1. OH-terminated α-cristobalite SiO₂(101) with 4.9 single Si-OH groups per nm², gain peak (mostly the O-H stretch of weakly hydrogen-bonded OH bonded to Si) in the infrared difference spectrum (after less before, reacting groups only, field normal to the surface, 20 cm-1 line width) of the step O-MoCl4* + H2S → O-MoCl3(SH)* + HCl (earlier: MoCl5 binds at O-H and loses Cl as HCl), slab model with a cell area of 1.6 nm²: r2SCAN+rVV10 (remark: such values missed their lab check in r2SCAN+rVV10; the product may have lower forms) harmonic wavenumber 3681 cm-1
2. β-Si3N4(0001) with 6.0 NH2 and 6.0 NH per nm², band of the Si-N stretch of NH2 bonded to Ru and Si (one mode per cell) at the reacting site after the step Ru(chd)(CO)3 → Ru(chd)(CO)2* + CO (chd = 1,3-cyclohexadiene), 1.5 nm² cell: r2SCAN+rVV10 (remark: such values missed their lab check in r2SCAN+rVV10; the product may have lower forms) harmonic wavenumber 775 cm-1
3. cubic diamond (carbon), complex of a substitutional beryllium dopant and an interstitial hydrogen atom, charge 0, Cs symmetry, local vibrational mode: the 3rd highest of 3: r2SCAN (remark: may depend on the cell's size and k-points) harmonic wavenumber 1373 cm-1
4. otherwise H-covered Si(001)-2×1, band of the rock of SiH3 bonded to Ge (2 modes per cell) at the reacting site after the step SiH3CH3(g) → SiH3* + CH3* (at the two atoms of one dimer (bare Si and bare Ge)), 2.4 nm² cell: PBEsol (remark: the product may have lower forms) harmonic wavenumber (intensity-weighted mean) 476 cm-1
5. hexagonal lanthanum(III) oxide, complex of lanthanum-site silicon and an interstitial hydrogen atom, charge +2, C1 but nearly Cs symmetry, local vibrational mode: the 2nd highest of 7: PBEsol at r2SCAN's lattice (remark: its lab check passed, but had no case like this; may depend on the cell's size and k-points) harmonic wavenumber 881 cm-1
6. a-InGaZnO₄ (6.9 OH/nm²), band of the Ga-O stretch of O bonded to Ga and Si (one mode per cell) at the reacting site after the step O-SiH2(NEt2)* + H2O → O-SiH2(OH)* + HNEt2 (earlier: SiH2(NEt2)2 binds at O-H and loses NEt2 as HNEt2), slab model with a cell area of 1.2 nm²: r2SCAN+rVV10 (remark: such values missed their lab check in r2SCAN+rVV10; one small patch, and a learned potential made the glass; the product may have lower forms) harmonic wavenumber 533 cm-1, harmonic wavenumber with D in place of H 483 cm-1
7. wurtzite gallium(III) nitride (P6₃mc), complex of nitrogen-site phosphorus and an interstitial beryllium atom, charge +2, Cs symmetry, local vibrational mode: the 4th highest of 6, in a phonon gap: r2SCAN (remark: its lab check passed, but had no case like this) harmonic wavenumber 472 cm-1
8. rhombohedral lanthanum aluminum oxide, complex of lanthanum-site strontium and an interstitial hydrogen atom, charge 0, C1 symmetry, local vibrational mode: the highest of 3, mainly a stretch of O-H: RPBE at r2SCAN's lattice (remark: rough, as the stretch pulls hard on its neighbours) harmonic wavenumber 3175 cm-1
9. Ru(0001), with a quarter layer of O in hcp hollows (2×2), band of the Si-O stretch of O bonded to three Ru and Si (mixed with the symmetric Ru-O stretch of O bonded to three Ru and Si; one mode per cell) at the reacting site after the step SiMe3(NMe2) → SiMe3* + NMe2*, slab model with a cell area of 1.0 nm²: r2SCAN+rVV10 (remark: such values missed their lab check in r2SCAN+rVV10; the product may have lower forms) harmonic wavenumber 820 cm-1
10. hydroxylated α-Al2O3(0001), with 15.3 bridging OH per nm², band of the Al-O stretch of OH bonded to two Al and Zn (one mode per cell) at the reacting site after the step O-SiMe3* + ZnEt2 → O-ZnEt* + SiMe3Et (earlier: SiMe3(NMe2) binds at O-H and loses NMe2 as HNMe2), 1.4 nm² cell: r2SCAN+rVV10 (remark: such values missed their lab check in r2SCAN+rVV10; the product may have lower forms; less sure, as it couples to atoms that were held) harmonic wavenumber 670 cm-1
11. baddeleyite (zirconium oxide), complex of zirconium-site silicon and a zirconium-site vacancy, charge -4, C1 symmetry, local vibrational mode: the 3rd highest of 3, mainly a stretch of O-Si: PBEsol at r2SCAN's lattice (remark: its lab check passed, but had no case like this) harmonic wavenumber 850 cm-1
12. Mo(110) bearing 0.5 ML O at threefold hollow sites in a (2×1) arrangement, band of the antisymmetric C-H stretch of CH3 bonded to Si (6 modes per cell) at the reacting site after the step SiMe3(NMe2) → SiMe3* + NMe2*, slab model with a cell area of 1.1 nm²: r2SCAN+rVV10 (remark: such values missed their lab check in r2SCAN+rVV10; the product may have lower forms) harmonic wavenumber (intensity-weighted mean) 3084 cm-1, anharmonic wavenumber (Morse estimate) 2956 cm-1, harmonic wavenumber with D in place of H 2280 cm-1
13. zinc blende gallium(III) arsenide (F4̄3m), complex of gallium-site boron and an interstitial hydrogen atom, charge +1, Cs symmetry, local vibrational mode: the 4th highest of 6: r2SCAN (remark: the structure may be metastable in r2SCAN) harmonic wavenumber 492 cm-1, harmonic wavenumber (¹⁰B in place of ¹¹B at the defect's B) 515 cm-1
14. zinc blende aluminum arsenide, complex of aluminum-site beryllium and an interstitial hydrogen atom, charge 0, C3v symmetry, local vibrational mode: the 2nd highest of 5, 2-fold degenerate: HSE06 at r2SCAN's lattice harmonic wavenumber (64-site cell, one k-point) 559 cm-1
15. hafnium dioxide (HfO₂) (Pca2₁), complex of oxygen-site carbon and an interstitial hydrogen atom, charge +3, at a 3-fold site of O, C1 symmetry, local vibrational mode: the 4th highest of 5, mainly a stretch of O-C: r2SCAN (remark: its lab check passed, but had no case like this) harmonic wavenumber 966 cm-1, harmonic wavenumber (¹³C in place of ¹²C at the defect's C) 943 cm-1, harmonic wavenumber (¹⁸O in place of ¹⁶O at an O 1.44 Å from the defect's C) 951 cm-1
16. 3C-silicon carbide (F4̄3m), carbon self-interstitial, 3C polytype, charge 0, D2d symmetry, local vibrational mode: the highest of 2, mainly a stretch of C-C: HSE06 at r2SCAN's lattice (remark: the ground state's spin is unsure) harmonic wavenumber 1454 cm-1